Simulation summary

Calculations on the aqueous reaction with reactants H₂O and GeF(OH)₃ and products HF and Ge(OH)₄ (1 mol dm⁻³ in pure water, undissociated forms, no explicit solvent) with r2SCAN-D4/SMD//B3LYP-D4 (remark: checked against only a few measurements; the continuum hydrates HF too weakly) yield a Gibbs free energy of reaction at 25 °C of 23.5 kJ/mol. Calculations on a Si dangling bond with three C neighbors and an added F atom near the 4H-SiC(0001)/Al₂O₃ interface (0.9 Å into the 4H-SiC from its (0001) silicon-face interface with Al₂O₃ (interface 1)) with hybrid DFT (HSE06) (remark: one site in one model; the site was built around H, so may be tight; a lower structure may be missing; includes a wider rearrangement of the stack; not checked against measurements) yield a binding energy (positive if bound) relative to interstitial F 4.8 Å into the 4H-SiC (Fermi level at mid-gap of 4H-SiC) of 6.55 eV and a binding energy (positive if bound) relative to interstitial F 4.8 Å into the 4H-SiC (Fermi level at the CBM of 4H-SiC) of 4.47 eV. Calculations on one H2O molecule in amorphous hydrogenated silicon with 10 at.% hydrogen content (simulated as H₁₂Si₁₀₈) (at one cell's bottleneck, in a ring of 8 Si atoms, centred 1.77 Å from the nearest atom of the undisturbed glass, closest contact O to Si 1.91 Å, at the transition state) with r2SCAN+rVV10 (remark: a learned potential made the glass; bonds of the glass change; for the intact gas, which may also react with the glass; a lower path may be missing) yield a net charge of the molecule from Bader analysis of -0.25 e, a largest bond distance within the molecule of 1.001 angstrom, a maximum atomic displacement of the glass of 1.38 angstrom, a glass strain energy of 1.06 eV and a strain energy not recovered on removing the gas of 0.23 eV. Calculations on BOC(CF₃)(CHC(CF₃)(O))* dissociation to B* + hfac* on the (211) facet of iridium (hfac: hexafluoroacetylacetonate) with r2SCAN+rVV10//rev-vdW-DF2 (remark: the same calculation in rev-vdW-DF2 missed its lab check) yield an ETS − EIS, with the adsorbed reactant as initial state of 1.08 eV. With DFT-PBEsol, we obtain for the Ag-on-Al substitutional defect at a CsCl-type RuAl Σ5 (310)[001] symmetric tilt CSL boundary (segregant areal density 1.18 nm^-2) (remark: not checked against measurements) a ΔE_seg, most stable site, referenced to the like site in bulk RuAl (negative for binding) of -1.58 eV. Calculations on an O atom (bonded to 1 In, 1 Ga and 1 Zn; 3.03 Å from the defect) at an O vacancy holding one H (charge +1; as H on metal; the missing O was bonded to 3 In and 1 Zn; nearest metals In at 2.1 Å, In at 2.3 Å, In at 2.4 Å, Zn at 2.4 Å and Zn at 3.0 Å) in InGaZnO₄ in the amorphous state with HSE06 on r2SCAN geometries (remark: such values missed their lab check; a learned potential made the glass) yield a ¹⁷O C_Q of -4.20 MHz. With ωB97M-V//ωB97X-D3(BJ), we obtain for gaseous HfCp2Me (name: bis(cyclopentadienyl)(methyl)hafnium) an E(cation, optimized) − E(cation, neutral geometry) of -0.06 eV. With vdW-DF2, we obtain for Ta(NtBu)(NEtMe)3 adsorbed on bare Cu(111) (coverage 0.67 × 10¹⁴ cm⁻², molecular state) (remark: the same calculation in r2SCAN+rVV10 missed its lab check) an adsorption energy E_ads (negative = exothermic) of -0.47 eV. With HSE06-D3(BJ)//r2SCAN+rVV10, we obtain for the etch step F(g) → F (on the site's own Ge), with none of the surface's bonds parted (the first reaction of F• near the Ge-Ge back bond of (*Ge)2GeF2; once the site has reacted with 1 F2) on Si0.5Ge0.5(100)-(2×1), with one F on each dimer atom (1.22 nm² cell) (remark: not checked against measurements; its electronic state is in doubt; one random arrangement of the alloy) a product energy with respect to the separated reactants of -2.62 eV. With r2SCAN+rVV10//rev-vdW-DF2, we obtain for the Langmuir–Hinshelwood reaction between MoO(OH)Cl₂* and H* giving MoOCl₂* and H₂O* on Mo/N-terminated beta-Mo₂N(001) (remark: the same calculation in rev-vdW-DF2 missed its lab check) an energy barrier measured from the isolated adsorbed reactants of 2.10 eV. Calculations on the decomposition of surface-bound SiHCH₃ to surface-bound CH₃ and SiH on silicon-terminated NiSi₂(111) with RPBE//rev-vdW-DF2 (remark: not checked against measurements) yield a reaction energy at infinite separation of the adsorbed species of -0.20 eV. With scalar-relativistic r2SCAN, we obtain for a single gas-phase pair of neutral H and Ti atoms (lowest electronic state identified) a gap from the lowest to the next electron configuration found with the atoms 0.05 Å apart of 0.18 eV, a gap from the lowest to the next electron configuration found with the atoms 0.07 Å apart of 0.33 eV, a gap from the lowest to the next electron configuration found with the atoms 0.1 Å apart of 0.59 eV, a gap from the lowest to the next electron configuration found with the atoms 0.125 Å apart of 0.83 eV, a gap from the lowest to the next electron configuration found with the atoms 0.2 Å apart of 0.03 eV and a gap from the lowest to the next electron configuration found with the atoms 0.25 Å apart of 0.31 eV. Calculations on the etch step (*N)2(*NH)SiF + HF(g) → (*N)2SiF2···*NH2 (HF adding across the Si-N back bond (to *NH); biaxially strained by -4%) on β-Si₃N₄(0001) with 6.0 × 10¹⁴ NH₂/cm² and 6.0 × 10¹⁴ NH/cm² (1.38 nm² supercell) with transition-state theory on RPBE//r2SCAN+rVV10 (remark: r2SCAN+rVV10 missed its lab check on barriers; a lower path may exist) yield a base-10 logarithm of the reaction rate in s⁻¹ per unoccupied site, starting from the gaseous reactant at 1 Torr and 25 °C of -23.1, a base-10 logarithm of the reaction rate in s⁻¹ per unoccupied site, starting from the gaseous reactant at 1 Torr and 250 °C of -12.2, a base-10 logarithm of the reaction rate in s⁻¹ per unoccupied site, starting from the gaseous reactant at 1 Torr and 600 °C of -6.4, a log10(k/s⁻¹) for barrier crossing from the adsorbed state at 25 °C of -16.4 and a log10(k/s⁻¹) for barrier crossing from the adsorbed state at 250 °C of -4.3. With r2SCAN+rVV10, we obtain for (0001)-oriented wurtzite Al₀.₆₇Sc₀.₃₃N between shorted (111)-oriented iridium electrodes (8 cation monolayers, alloy ordered with zigzag chains of the minor cation, misfit taken up by straining the fcc Ir, atomically abrupt interfaces, no domain walls, numbering starts at the interface with negative polarization charge) (remark: not checked against measurements) a layer-projected DOS at the Fermi energy, cation layer 7 of 0.0097 per eV per cation and a layer-projected DOS at the Fermi energy, cation layer 8 of 0.034 per eV per cation. With B3LYP-D4/C-PCM, we obtain for the first transition state for cleavage of the Si-N bond in the silicon nitride cluster model Si(NH₂)F₂-NHSiH₃ by aqueous HF₂⁻ (3 further explicit waters, etchant at 1 mol/L, associative path; at this point: Si-F forms and H transfer) a d(Si–N) for the bond to the leaving group of 1.694 angstrom, an abs(ν_imag) of 123 1/cm, an internuclear distance of the nascent Si–F bond of 2.401 angstrom and an attack angle relative to the bond to the leaving group of 81 deg. Calculations on silver antimonide (Ag₃Sb) [Pmmn] (DFT-r2SCAN optimised structure, a0 < c0 < b0) with DFT (r2SCAN) yield a ρλ along the a axis at constant λ of 23.8 ×10⁻¹⁶ Ω m², a resistivity–mean free path product for transport along b, constant-λ approximation of 31.0 ×10⁻¹⁶ Ω m², a ρ₀λ product along c (constant mean free path approximation) of 37.5 ×10⁻¹⁶ Ω m² and a ρλ (constant λ, from direction-averaged σ) of 29.7 ×10⁻¹⁶ Ω m². With CCSD(T)//ωB97X-D3(BJ), we obtain for the gas-phase dissociative electron attachment e⁻ + GeMe(NH2)2 → Ge(NH2)2 + CH3⁻ (remark: not checked against measurements) a thermochemical threshold at 0 K of 0.95 eV. With rev-vdW-DF2, we obtain for an ordered monolayer of the carboxylic acid C11H5F17O2 (R-COOH → RCOO* + H*, R = 1H,1H,2H,2H-perfluorodecyl, H* on a surface anion) on (1̄11) face of bare monoclinic ZrO₂ (grafting density 3.38 molecules/nm², 3 per simulation cell) (remark: this kind of calculation missed its lab check; such changes were mostly too negative) a ΔWF upon coating (vacuum-level offset, band bending not included) of -0.17 eV. With r2SCAN-D4/SMD//B3LYP-D4, we obtain for the Ge wet-etch step modeled by Ge-Ge cleavage of the GeF₃-GeH₃ cluster with F⁻(aq) (associative attack at 1 molar etchant, with 3 more water molecules included explicitly) (remark: this method missed its lab check) a free energy of the product complex with respect to the isolated reactants at 25 °C of -20.0 kJ/mol. With RPBE + a wind-force scattering model, we obtain for the jump of one host Ir atom into a neighboring Ir vacancy in IrAl intermetallic [Pm3̄m] (d = 2.99 Å, Δ(x, y, z) = (1, 0, 0) in fractional coordinates) (remark: the same calculation in r2SCAN missed its lab check; the calculated sign isn't robust; its sign is often wrong in transition metals) an electromigration wind-force coefficient K, Z*_wind × ρ, with j parallel to the jump vector (negative = force in the direction of electron flow) of -34 μΩ·cm. With r2SCAN-D4//ωB97X-D3(BJ), we obtain for gaseous BH2Ph (name: phenylborane) (remark: not checked against measurements) a vertical ionization potential of 9.37 eV, an adiabatic ionisation energy of 8.98 eV, an electron affinity at the fixed neutral geometry of 0.57 eV, an AEA of 0.72 eV and an anion VDE of 0.72 eV. Calculations on the complex formed by a substitutional boron atom and iron at an interstitial site in diamond cubic Si (charge +1, spin 2, about Cs symmetry, nucleus: Si with 1 B at 2.14 Å, 3 Si at 2.37 to 2.45 Å and 1 Fe at 2.64 Å, 2.64 Å from the atom with the most spin) with DD-PBE0 on HSE06 geometries yield an integrated spin magnetization in the atom's Voronoi volume of 0.019 electrons. Calculations on one yttrium atom on a suspended hexagonal BN single layer containing a double vacancy with RPBE on r2SCAN+rVV10 geometries (remark: the same calculation in r2SCAN+rVV10 missed its lab check) yield a binding strength at the deepest site, measured from the isolated atom (positive if bound) of 7.66 eV, a transition-state energy for penetration relative to the free atom of -5.47 eV, an energy at the most stable site relative to an adatom on the pristine sheet of -7.72 eV and an ETS for penetration vs. adatom on the pristine sheet of -5.52 eV. With CCSD(T)//ωB97X-D3(BJ), we obtain for gaseous GeMe3Cl (name: chlorotrimethylgermane) (remark: not checked against measurements) a vertical ionization potential of 10.40 eV and an adiabatic ionisation energy of 9.63 eV.